Calculated properties

Mg4CoV3P16O48 (P-1) | r2SCAN+U | ΔHf -2.54 eV atom⁻¹
Ni4Al3Si (No. 146) | r²SCAN | ΔHf -0.62 eV atom⁻¹
Ga12O17 (No. 194) | r²SCAN | ΔHf -1.97 eV atom⁻¹
PbY2Te4 (R-3m) | r2SCAN+rVV10 | ΔHf -1.28 eV atom⁻¹
Ni3Pt6InSn2Sb6 (No. 63) | r²SCAN | ΔHf -0.28 eV atom⁻¹
calcium molybdate (No. 60) | r²SCAN | ΔHf -2.72 eV atom⁻¹ [expt.: CaMoO4 (tetragonal, I41/a): formation enthalpy = -1546 kJ/mol (298 K)]
LiZn5Ti12O30 (Amm2) | r²SCAN | ΔHf -2.88 eV atom⁻¹
AcNi5 (No. 191) | r²SCAN | ΔHf -0.16 eV atom⁻¹
BaPbAl4O2(BO3)4 (No. 2) | r²SCAN | ΔHf -2.83 eV atom⁻¹
PdGe2 (No. 58) | r²SCAN | ΔHf -0.18 eV atom⁻¹
CaPtSiO5 (No. 19) | r²SCAN | ΔHf -2.19 eV atom⁻¹
Sr3AlN3 (No. 14) | r2SCAN+rVV10 | ΔHf -0.98 eV atom⁻¹
Ti3O3N2 (C2/m) | HSE | ΔHf -2.45 eV atom⁻¹
Lu4Si6P3N17 (No. 8) | r²SCAN | ΔHf -1.31 eV atom⁻¹
Nb2CrB2 (No. 127) | r²SCAN | ΔHf -0.66 eV atom⁻¹
Cs3W2Si2N8 (No. 25) | r²SCAN | ΔHf -0.67 eV atom⁻¹
A15 Ta3Si (No. 223) | r²SCAN | ΔHf -0.30 eV atom⁻¹ [expt.: Ta3Si (P42/n): formation enthalpy = -154 kJ/mol (298 K)]
Li4AuTa7O22 (R-3) | r2SCANh | ΔHf -2.63 eV atom⁻¹
Ba5AcZn2Ta4O18 (P2/m) | r²SCAN | ΔHf -3.10 eV atom⁻¹
Be13C5N2 (No. 5) | r²SCAN | ΔHf -0.48 eV atom⁻¹
Fe4C13O12S4 (No. 2) | r2SCAN+rVV10 | ΔHf -0.61 eV atom⁻¹
NaMn4B4 (No. 86) | r²SCAN | ΔHf -0.12 eV atom⁻¹
HfSn2GeO8 (I-42m) | r²SCAN | ΔHf -2.27 eV atom⁻¹
AlZr2SiSe2 (P-4m2) | r²SCAN | ΔHf -1.12 eV atom⁻¹
CaCu2SiS4 (No. 121) | HSE | ΔHf -1.01 eV atom⁻¹
K4CaUSi4O14 (No. 118) | HSE | ΔHf -2.84 eV atom⁻¹
AgBi2O2(PO4) (No. 4) | r2SCAN+rVV10 | ΔHf -1.65 eV atom⁻¹
H-phase Ti2AlC | r²SCAN | ΔHf -0.79 eV atom⁻¹
Hf12Mo4N15 (P4/mmm) | r²SCAN | ΔHf -1.54 eV atom⁻¹
NdYBI8 (No. 5) | r²SCAN | ΔHf -1.20 eV atom⁻¹
Ba2HfZrO6 (Fm-3m) | r²SCAN | ΔHf -3.64 eV atom⁻¹
Li2MgSiTe3Se (No. 8) | r2SCAN+rVV10 | ΔHf -0.81 eV atom⁻¹